Computed values

Within HSE06+D3, In3GaTe3Se (space group Pm) is found to have a mixing energy relative to In<sub>3</sub>GaSe<sub>4</sub> and In<sub>3</sub>GaTe<sub>4</sub> in the R3m structure of 18.25 meV atom⁻¹.